Calculations on the neutral v_Ni defect (12-fold site) in Al5CuNi2 (R3m, rhombohedral) (32-atom cell, from the pure elements) with r²SCAN yield a defect formation energy of 1.3 eV. With HSEsol, we obtain for Co2Fe4Ni9Pt (Pmmm, orthorhombic) a mean density of states in a window of roughly ±0.4 eV centred on EF of 0.210 states/eV per atom, a spin polarization near the Fermi level of -10.97 % and a largest on-site spin moment of 3.479 Bohr magnetons. With TM, we obtain for AuPd5Sr8 (I-4, tetragonal) a mean density of states in a window of roughly ±0.4 eV centred on EF of 0.493 states/eV per atom. Calculations on the Ga_Ge defect in GeSi3VW (P4mm, tetragonal) (1 in 4) with SOGGA yield a mean density of states in a window of roughly ±0.4 eV centred on EF of 0.338 states/eV per atom. Calculations on the (100) surface of Rb2SiH5F (I4mm) (5.7 Å film) with HLE17 yield a CBM depth below vacuum of 1.7 eV. With r²SCAN, we obtain for the neutral v_Al defect in ordered In0.5Ga0.25Al0.25Sb (P-4m2, tetragonal) (32-atom cell) a mean outward displacement of first-shell atoms from the defect site of -0.234 angstrom and a maximum host-atom displacement of 0.249 angstrom. Calculations on the Sb_Te defect (next to 3 Cd and 1 Zn) in ordered Cd0.2Zn0.8Se0.4Te0.6 (Cm, monoclinic) (1 in 9) with SOGGA (remark: doubtful: the moment doesn't fit the electron count, so bands are partly filled on this k-mesh) yield a total spin magnetic moment of the cell of 0.556 Bohr magnetons and a largest on-site spin moment of 0.099 Bohr magnetons. With EAM (force field), we obtain for Al2NiTi (P3m1, trigonal) a cell volume per atom of 16 A^3/atom. Calculations on the Mn_Ti defect in AlGaNbTi (Pmmm, orthorhombic) (1 in 8) with r²SCAN yield a substitution energy E_sub of 0.8 eV. With LDA, we obtain for Al5As2N3 (C2, monoclinic) (remark: doubtful: it includes the strain energy of another functional's geometry) a formation energy per atom of -1.0 eV/atom. Calculations on a (11-20)-oriented La2NiPdSb2 surface (P-6m2, hexagonal) (6.7 Å film) with r²SCAN yield a surface energy of 1.1 J/m2. With OFR2, we obtain for B15PTa8 (P-6m2, hexagonal) a mean density of states in a window of roughly ±0.4 eV centred on EF of 0.347 states/eV per atom.